{"formula": "SnCd4Se5", "sg": "I-4", "xc": "PBEsol", "lowest ω_opt(Γ) (< 0 if imaginary) [cm⁻¹]": 37.33}
{"formula": "PbGeP₂", "sg": "I-42d", "case": "same cell size and shape as CdGeP₂", "xc": "rev-vdW-DF2", "lowest ω_opt(Γ) (< 0 if imaginary) [cm⁻¹]": -96.20}
{"formula": "SrCa₅Sb₃At₃", "sg": "Cm", "case": "under 6 GPa", "xc": "PBEsol", "lowest ω_opt(Γ) (< 0 if imaginary) [cm⁻¹]": 46.19}
{"formula": "Ti₃MoC₂N₂", "sg": "Cmmm", "xc": "GFN1-xTB (tight binding)", "lowest ω_opt(Γ) (< 0 if imaginary) [cm⁻¹]": 48.82}